Computed values

Calculations on the gas-phase reaction Hf(NMe2)4 → HfH(NMe2)3 + MeN=CH2 with PBE0-D3(BJ) (remark: not checked against measurements) yield a heat of reaction at 298 K (ΔH, negative if exothermic) of 198.2 kJ/mol and a reaction entropy at a temperature of 298 K and a pressure of 1 bar of 159 J/(mol K).